{"compound": "LiSnS2", "space_group": "R-3m", "system": "(10-10) surface, 8.7 Å film", "method": "DFT (PBEsol)", "ionization potential [eV]": 4.92}
{"compound": "(110) Ba2GeO2Te2 surface", "space_group": "P21/m, no. 11", "system": "slab thickness = 9.3 Å", "method": "DFT (LDA)", "ionization potential [eV]": 3.36}
{"compound": "KCNS", "space_group": "Pbcm", "system": "(010) surface, 6.6 Å film", "method": "DFT (r2SCAN)", "ionization potential [eV]": 6.39}
{"compound": "(010) Ba2AlSiP surface", "space_group": "P21/m, no. 11", "system": "slab thickness = 17.3 Å", "method": "optPBE-vdW", "ionization potential [eV]": 3.14}
{"compound": "(010) Ga3PAs2 surface", "space_group": "Cc, no. 9", "system": "slab thickness = 17.8 Å", "method": "rSCAN", "ionization potential [eV]": 5.32}
{"compound": "(101) K2MnCl4Br2 surface", "space_group": "I4/mmm, no. 139", "system": "slab thickness = 5.7 Å", "method": "vdW-DF-C09", "ionization potential [eV]": 6.18}
{"compound": "(001) SrZrO3 surface", "space_group": "C2/c, no. 15", "system": "slab thickness = 11.1 Å", "method": "MS-B86bl", "ionization potential [eV]": 5.10}
{"compound": "Ca2MgWN4", "space_group": "Pmn21", "system": "(110) surface, 9.5 Å film", "method": "HISS", "ionization potential [eV]": 4.47}